Computed values

SrLaCd (I4/mmm) by Meep, on r2SCAN -> contrast of the reticle's dense line/space pattern 94.2 %, best focus (BF) difference between two pitches on the photomask 15.9 nm
TiVW2 (Immm, orthorhombic) by Meep, on r2SCAN -> contrast of the reticle's dense line/space pattern 90.8 %, best focus (BF) difference between two pitches on the photomask 14.1 nm
Sr2Ca6Ir (Fm-3m, cubic) by Meep, on r2SCAN -> contrast of the reticle's dense line/space pattern 95.9 %, best focus (BF) difference between two pitches on the photomask 16.2 nm
RuBe2 (P63/mmc, hexagonal) by Meep, on r2SCAN -> contrast of the reticle's dense line/space pattern 94.9 %, best focus (BF) difference between two pitches on the photomask 9.6 nm
WMo2 (Fmmm, orthorhombic) by Meep, on r2SCAN -> contrast of the reticle's dense line/space pattern 90.3 %, best focus (BF) difference between two pitches on the photomask 12.7 nm
Ba2NiOsO6 (P-3m1, trigonal) by Meep, on r2SCAN -> contrast of the reticle's dense line/space pattern 100 %, best focus (BF) difference between two pitches on the photomask 15.3 nm
BaTbSb (I4/mmm, tetragonal) by Meep, on r2SCAN -> contrast of the reticle's dense line/space pattern 93.5 %, best focus (BF) difference between two pitches on the photomask 11.3 nm
In2Pb3Bi2 (Pnnm) by Meep, on r2SCAN+rVV10 -> contrast of the reticle's dense line/space pattern 94.1 %, best focus (BF) difference between two pitches on the photomask 18.6 nm
PdCrO2 delafossite by Meep, on r2SCAN -> contrast of the reticle's dense line/space pattern 98.8 %, best focus (BF) difference between two pitches on the photomask 6.3 nm
Nd2ZnIrO6 (P21/c) by Meep, on r2SCAN with the gap of HSE06 -> contrast of the reticle's dense line/space pattern 99.7 %, best focus (BF) difference between two pitches on the photomask 15.2 nm
NdHf2N3 (P-3m1) by Meep, on r2SCAN -> contrast of the reticle's dense line/space pattern 99.9 %, best focus (BF) difference between two pitches on the photomask 10.7 nm
ScC (I4/mmm, tetragonal) by Meep, on r2SCAN -> contrast of the reticle's dense line/space pattern 95.4 %, best focus (BF) difference between two pitches on the photomask 7.9 nm